At the r2SCAN level, FrRbK2Br4 (P2/m) shows an atomic volume of 41.2 Å³ per atom.
According to r2SCAN, a (110) slab of Nb$_{4}$Ru$_{5}$Zn (P4/mmm) (8.9 Å slab) has an electron work function of 4.51 eV.
According to HSE06, the point defect $\mathrm{Si_{In}}$ in Ag$_{5}$ZnIn (P4/mmm) (1-in-4 replacement) (remark: doubtful: it includes the strain energy of another functional's geometry) has a substitution energy of 1.11 eV.
According to DD-RSH-CAM, the neutral point defect $\mathrm{Vac_{Sr}}$ in Sr$_{2}$LuNbO$_{6}$ double perovskite (40-atom supercell) has a calculated widest gap in the density of states around E$_{F}$ of 3.681 eV, a calculated electronic gap between occupied and empty levels of 1.828 eV, a total magnetic moment per cell of 2 μ_B and a max. atomic spin moment m$_{s}$ of 0.717 μ_B.
According to HSE03+SOC, a (001) slab of AuCuSeS$_{3}$ (P2$_{1}$/m) (15.3 Å slab) has a calculated E$_{g}$^dir of 1.607 eV.
At the MVS level, a (010) slab of BaPt$_{2}$AsSb (P2$_{1}$/m) (9.3 Å slab) shows a N(E) within ~0.2 eV of E$_{F}$ of 0.372 states/eV per atom.
At the HSE06 level, the neutral point defect $\mathrm{Sb_{Hf}}$ (15-fold site) in Hf$_{10}$PtSb$_{5}$ (C2) (32-atom supercell) shows a N(E) within ~0.4 eV of E$_{F}$ of 0.475 states/eV per atom.
According to SG4, the point defect $\mathrm{Cd_{In}}$ (site 1 of 3) in Au$_{4}$In$_{7}$Bi (P-43m) (1-in-14 replacement) has a substitution energy of 0.06 eV.
At the HSE06 level, a (10-10)-oriented film of Mn$_{2}$Ge (t ≈ 14 Å, outermost Mn atoms replaced with Ni) shows a net magnetic moment μ of 2.11 μ_B/atom.
According to HSEsol, a (10-11) slab of MgHfO$_{3}$ (R-3) (17.5 Å slab) has an E$_{vac}$ − E$_{CBM}$ of 2.13 eV.
At the r²SCAN+rVV10 level, the (001) surface of Pt5Ni4 (C2/m) (7.6 Å film) shows a calculated band-gap energy of 0.00 eV.
At the PBEsol level, a (11-20) slab of ordered In$_{0.6}$Al$_{0.4}$P$_{0.2}$Sb$_{0.8}$ (R3m) (6.6 Å slab) shows a calculated band-gap energy of 0.23 eV.
At the PET-OMat-S (machine-learned potential) level, the neutral point defect $\mathrm{Vac_{In}}$ in TlSe-type In$_{0.5}$Ga$_{0.5}$Se (32-atom cell, μ$_{i}$ = μ$_{i}$(pure element)) shows an energy of formation of 0.47 eV.
According to HSE06, Y$_{9}$Zn$_{2}$Ga (Cmmm) has an atomic volume of 28.7 Å³ per atom.
According to PBEsol, the (010) surface of Sc2S2Te (Immm) (7.6 Å film) has a valence band maximum below the vacuum level of 5.33 eV.
According to PBEsol, the neutral point defect $\mathrm{Vac_{As}}$ in La$_{8}$PtAs$_{3}$Te$_{4}$ (R-3m) (32-atom supercell) has a N(E) within ~0.4 eV of E$_{F}$ of 0.691 states/eV per atom.